Simulation summary

Sn3ZnO4 in Amm2, orthorhombic / r2SCAN (remark: doubtful: it includes the strain energy of another functional's geometry) / formation energy: -1.32 eV per atom
CaGeSe2O8 in R-3m / SCAN (remark: doubtful: it includes the strain energy of another functional's geometry) / formation energy: -1.23 eV per atom
Ga6AlP6As in R3m, at 2 GPa / r2SCAN / calculated band gap: 1.52 eV
Ba2RuPbS6 in P4/mmm, tetragonal / r2SCAN / volume: 25.3 Å³ per atom
Na5NpO6 in C2/m, monoclinic, +2.25% (100) biaxial strain, out-of-plane dimension fixed / DD-RSH-CAM / calculated smallest direct gap: 5.659 eV
YMn2Co2 in I4/mmm, tetragonal, ε_biax = +1% in the (110) plane / PBEsol+DMFT / calculated band gap: 0.00 eV
Na4Al3Ge in Pmm2, orthorhombic / PBEsol (remark: doubtful: a label or description may not fit the structure that was computed) / lattice constant a: 3.182 Å / lattice constant b: 4.564 Å
CrPd3 in I4/mmm, tetragonal, P = 7.5 GPa / PBEsol / net magnetic moment: 0.62 μB per atom